Calculated properties

Pt1 S2 Se2 Zr1, nanosheet, biaxially strained in plane by +0.8%; PBE; average distance from each atom to its closest neighbor 2.481 Å; separation of the outermost nuclei along the surface normal 3.219 Å; minimum distance from Zr to its nearest neighbors 2.463 Å; longest Zr bond length in the first coordination shell 2.854 Å
Br1 Cl5 Rb1 Tl5 in Pmmm, -2.4% (001) biaxial strain, out-of-plane dimension fixed; PBE; average distance from each atom to its closest neighbor 3.223 Å; minimum distance from Rb to its nearest neighbors 3.239 Å; longest Rb bond length in the first coordination shell 3.300 Å
S6 Sn2 Ti1, nanosheet, biaxially strained in plane by -0.75%; PBEsol; average distance from each atom to its closest neighbor 2.485 Å; separation of the outermost nuclei along the surface normal 2.976 Å; minimum distance from Ti to its nearest neighbors 2.437 Å; longest Ti bond length in the first coordination shell 2.461 Å
C1 Mn1 P1 in Pmm2, lattice fixed to that of RePC; PBE; average distance from each atom to its closest neighbor 1.881 Å; average distance from the Mn site to its 2 nearest neighbors 2.296 Å
Cd5ZnS6 in R3, -3% biaxial strain in the (0001) plane, other dimensions held; PBEsol; average distance from each atom to its closest neighbor 2.392 Å; minimum distance from Zn to its nearest neighbors 2.291 Å; longest Zn bond length in the first coordination shell 2.299 Å
magnesia in Fm3̄m, +2.4% (111) biaxial strain, out-of-plane dimension fixed; PBE; average distance from each atom to its closest neighbor 2.158 Å; minimum distance from Mg to its nearest neighbors 2.158 Å; longest Mg bond length in the first coordination shell 2.158 Å
Mo4SSeTe6 in Pm, +1% uniaxial strain along [010], other dimensions held; r2SCAN+D3(BJ); average distance from each atom to its closest neighbor 2.628 Å; minimum distance from Mo to its nearest neighbors 2.431 Å; longest Mo bond length in the first coordination shell 2.727 Å
Fe6CoNi in P4/mmm, on the lattice of Fe6PtNi; PBEsol; average distance from each atom to its closest neighbor 2.486 Å; average distance from the Co site to its 14 nearest neighbors 2.648 Å
V3S4Se2 in P-3m1, on the lattice of Sn3S4Se2; PBE+D3(BJ); average distance from each atom to its closest neighbor 2.474 Å; average distance from the V site to its 6 nearest neighbors 2.497 Å
AsTaSe4, sheet; PBEsol; average distance from each atom to its closest neighbor 2.535 Å; separation of the outermost nuclei along the surface normal 3.408 Å; unit cell dimension a 3.459 Å; unit cell dimension b 6.337 Å; average distance from the Ta site to its 6 nearest neighbors 2.578 Å
Cd4SSeTe2 in Pm, +1% uniaxial strain along [010], other dimensions held; PBE; average distance from each atom to its closest neighbor 2.676 Å; minimum distance from Te to its nearest neighbors 2.806 Å; longest Te bond length in the first coordination shell 2.866 Å
L10 ZnPt in P4/mmm, lattice fixed to that of FePt; PBE; average distance from each atom to its closest neighbor 2.695 Å; average distance from the Zn site to its 12 nearest neighbors 2.705 Å